Formula  System  Method  Remark  Segregation energy from a substitutional site in bulk CuAl2 (negative if bound) (most stable site) [eV]
Si on a Cu site at the Σ5 (310)[001] symmetric tilt grain boundary of θ-phase CuAl2  one solute atom per 0.91 nm²  r2SCAN  not checked against measurements  -0.03